WC predicts that a neutral In vacancy in Ni4CuIn [F-43m] (24-atom cell, from the pure elements) (remark: not the ground state; doubtful: it includes the strain energy of another functional's geometry) has a ΔE_f of 2.91 eV. HSE06 predicts that a neutral Sr-on-Mg antisite defect (SrMg) in Mg2NSr6 [Fm-3m] (pure-element reservoirs, 36-atom supercell) (remark: doubtful: it includes the strain energy of another functional's geometry) has a ΔE_f of 0.82 eV.